First-principles data

gaseous MgCp2(NH3)⁺, doublet, cation of: amminebis(cyclopentadienyl)magnesium by ωB97X-D3(BJ) => shortest Mg-C distance (center to ligand) 2.307 Å, longest Mg-C distance (center to ligand) 2.637 Å, Mg-N distance 2.142 Å, Cp-Mg-Cp angle 134 degrees, smallest Cp-Mg-N angle 106 degrees, largest Cp-Mg-N angle 120 degrees
bare Si0.5Ge0.5(100) in the p(2×2) buckled-dimer reconstruction, surface Ge atom (bonded to 3 Si, and to Pt of the adsorbate; 0.6 Å below the adsorbate-free surface's top heavy atom) beside reacted Pt(MeCp)Me3 (split into C8H13Pt (on Ge and Si) and CH3 (on Si)), adsorbed at a surface density of 0.82 × 10¹⁴ per cm² by r²SCAN on r²SCAN+rVV10 geometries (remark: one random arrangement of the alloy; other products may be lower) => Bader charge of Ge (ground state) -0.02 e, Bader charge of Ge (with the core hole, counting its charge) -0.55 e
In-Ga-Zn oxide (amorphous, 3:2:1 metal atomic ratio), Ga atom (bonded to 4 O; to 5 O without the defect; 2.06 Å from the defect) at an O vacancy (charge +2; the missing O was bonded to 2 In and 1 Ga; nearest metals Ga at 2.1 Å, In at 2.4 Å, In at 2.4 Å, In at 3.5 Å and Ga at 3.7 Å) by LAK on r²SCAN geometries (remark: such values missed their lab check; a learned potential made the glass) => quadrupole coupling C_Q of ⁷¹Ga 18.2 MHz
gaseous Nb(SiMe3)F4, name: tetrafluoro(trimethylsilyl)niobium by ωB97X-D3(BJ) => Nb-Si distance 2.608 Å, shortest Nb-F distance (center to ligand) 1.854 Å, longest Nb-F distance (center to ligand) 1.877 Å, smallest F-Nb-F angle 93 degrees, largest F-Nb-F angle 163 degrees, smallest F-Nb-Si angle 79 degrees
monoclinic HfO2 (P2_1/c, No. 14), osmium-on-hafnium substitution, charge 0, spin 1, about C1 symmetry, nucleus: Os with 6 O at 1.94 to 2.17 Å, part of the defect and with the most spin by r²SCAN on HSE06 geometries => net spin on the atom (in its Voronoi cell) 1.469 electrons
IrF6 on Ir(111) with 7.8 preadsorbed O atoms per nm², surface cell area 1.03 nm² by rev-vdW-DF2 => shortest bond from adsorbate F to surface Ir 2.15 Å, longest Ir-F bond length within the adsorbate 2.00 Å
zinc-blende InP (F-43m), vacancy of In next to interstitial H, charge -1, spin 1/2, about Cs symmetry, nucleus: P with 3 In at 2.51 to 2.53 Å, 4.04 Å from the atom with the most spin, mean of 2 alike by DD-PBE0 on HSE06 geometries => net spin on the atom (in its Voronoi cell) 0.028 electrons
In-Ga-Zn oxide (amorphous, 1:2:1 metal atomic ratio), Ga atom (bonded to 4 O; 2.69 Å from the defect) at an O vacancy (charge +2; the missing O was bonded to 2 Ga and 1 Zn; nearest metals Ga at 2.5 Å, Zn at 2.7 Å, Ga at 2.7 Å, Ga at 2.9 Å and Ga at 3.1 Å) by HSE06 on r²SCAN geometries (remark: such values missed their lab check; a learned potential made the glass) => quadrupole coupling C_Q of ⁷¹Ga 28.9 MHz
α-Al2O3 (R-3c), C on Al's site next to Mg on Al's site, charge +3, C1 symmetry, local vibrational mode: the 3rd highest of 3, mostly of atoms other than the defect's C by r2SCAN (remark: the ground state's spin is unsure) => share of the mode's kinetic energy (on an O 1.31 Å from the defect's C) 0.35, share of the mode's kinetic energy (on an O 1.30 Å from the defect's C) 0.33, share of the mode's kinetic energy (on an O 1.28 Å from the defect's C) 0.30
isolated In adatom at the A-type step (square microfacet) of Au(111) by transition-state theory on r²SCAN+rVV10 (remark: this method missed its lab check on barriers) => rate per path of descending the step by a hop (25 °C) 8.3e+09 s⁻¹, rate per path of descending the step by a hop (100 °C) 2.1e+10 s⁻¹
baddeleyite (ZrO2), gallium-on-zirconium substitution next to a nitrogen-on-oxygen substitution, charge +3, at a 3-fold site of O, C1 symmetry, local vibrational mode: the 2nd highest of 2, mainly a stretch of O-N by r2SCAN (remark: its lab check passed, but had no case like this) => isotope shift of the harmonic wavenumber (¹⁵N in place of ¹⁴N at the defect's N) -20.2 cm-1, isotope shift of the harmonic wavenumber (¹⁸O in place of ¹⁶O at an O 1.36 Å from the defect's N) -16.2 cm-1
cleavage of the Si–O bond in Si(CH3)3-OSiH3, a molecular model of low-k organosilicate glass, by aqueous H3PO4 + H3O⁺, adduct-free direct pathway, 1 M etchant as a preformed complex, 3 added explicit waters by ωB97M-V/C-PCM//B3LYP-D4 (remark: this method missed its lab check; the change with temperature is unreliable) => log10 of the Eyring rate per bond in s⁻¹ (80 °C, 1 mol/L of preassociated etchant) -3.3, log10 of the Eyring rate per bond in s⁻¹ (160 °C, 1 mol/L of preassociated etchant) -2.1